First-principles data

1. an As dangling bond (backed by two Ga and one As) near the interface of Al2O3 on As-terminated GaAs(001), 1.6 Å into the GaAs from interface 2, the lower As-terminated (001) face of GaAs against Al2O3, total charge 0, reaction: among the atoms of As-H + HF, a step that breaks As-H, As-H, Ga-As and Al-F and forms As-As, As-H, Ga-H, Al-F, O-Al and Al-F: RPBE (remark: one path at one site in one model; an end point may not be fully relaxed; the path dips below its start; not checked against measurements) E(initial) w.r.t. isolated passivated site (q = 0) + gas-phase HF -1.01 eV
2. near-interface trivalent germanium (two Ge back bonds, one O back bond), Al2O3 on Ge(001), 0.3 Å into the Ge from interface 2, the lower (001) face of Ge against Al2O3, total charge 0, reaction: Ge-H + HF → Ge-F + H2: r2SCAN (remark: one path at one site in one model; the reactants have a lower arrangement; not checked against measurements) E(initial) w.r.t. isolated passivated site (q = 0) + gas-phase HF 0.11 eV
3. near-interface As dangling-bond trap with Al, Ga and In back bonds (one of each) for Al₂O₃ on As-terminated In₀.₅Ga₀.₅As(001), 1.1 Å into the In0.5Ga0.5As from interface 1, the upper As-terminated (001) face of In0.5Ga0.5As against Al2O3, total charge 0, reaction: among the atoms of As-H + HF, a step that breaks As-H, Al-O and F-H and forms As-As, O-Al, O-Al, Al-O, Al-O and H-H: r2SCAN+rVV10 (remark: one path at one site in one model; an end point may not be fully relaxed; may include a change elsewhere in the stack; not checked against measurements) E(initial) w.r.t. isolated passivated site (q = 0) + gas-phase HF 0.02 eV, final-state energy EFS measured from the neutral passivated site and gas-phase HF at infinite separation -1.48 eV